DFT results

- EuCN2 (space group R-3m, #166): r2SCAN+U, with Eu²⁺ and U = 5 eV band gap calculated using r²SCAN+U with explicit 4f electrons 1.73 eV
- GaIn2Mg (space group P4/nmm, #129): DFT-PBE density 5.68 g/cc, E_compound − E_competing phases 28 meV/atom, E_coh per atom 2.23 eV per atom, total DOS at the Fermi energy 0.43 per eV per atom
- Ti3Ge (space group Pm-3n): DFT-PBE E_form -0.41 eV per atom
- spinel Cr2MgS4, transition: Curie: r2SCAN fit to orders, mean field mean-field Curie temperature from energy mapping 192 K
- VFeNaO4 (space group Pc, #7): r2SCAN+U atomic volume 12.2 Å³ per atom
- GdSb2O4I (space group P4/mmm, #123): DFT-r2SCAN magnetic moment per atom 0.00 μB/atom
- HoNaCs2I6 (space group I4/m, #87): DFT-HSE06 (remark: 4f levels left out) calculated band-gap energy 4.47 eV
- Re6VB3 (space group P63mc, #186): DFT-r2SCAN calculated band-gap energy 0.00 eV
- AuLa2O2F3 (space group C2/m, #12): DFT-HSE06 calculated direct band gap 4.89 eV, density 6.37 g/cc, E_compound − E_competing phases 80 meV/atom
- AlNaK2As2 (space group Ibam, #72): DFT-r2SCAN atomic volume 27.1 Å³ per atom
- HgLaCsS3 (space group Cmcm, #63), start: HSE06: GW (G0W0@HSE06) calculated band-gap energy 3.54 eV
- Ag3Na4Cl7 (space group R-3m, #166): DD-RSH-CAM with spin-orbit coupling calculated band-gap energy 5.15 eV